Formula, Symmetry, Theory, Absorption of a small sphere in water (400 to 700 nm) [μm²/μm³], Absorption of a small sphere in water (700 to 1350 nm) [μm²/μm³]
Mg9 Sr1 Zn3, "C2/m, No. 12", r2SCAN, 9.6, 2.3
Al1 Pd5 Sc4, "P4/mmm, No. 123", r2SCAN, 30, 6.6
Ga1 Gd2 Ge1, "Amm2, No. 38", r2SCAN, 12, 5.1
B2 Mo2 Rh1, "Immm, No. 71", r2SCAN, 11, 3.2